According to transition-state theory on r²SCAN+rVV10, the etch step (*O)3SiF + HCl(g) → (*O)2SiClF + *OH (HCl breaking the Si-O back bond) on (101) face of α-cristobalite SiO2 carrying 4.9 NH2 per nm² (simulation cell of 1.63 nm²) (remark: this method missed its lab check on barriers; the surface is metastable, as it has a lower form) has a log₁₀ of the barrier-crossing rate (s⁻¹ per free site) from the gas phase at 250 °C and 1 Torr of -8.8 and a log₁₀ of the barrier-crossing rate (s⁻¹ per free site) from the gas phase at 600 °C and 1 Torr of -4.3.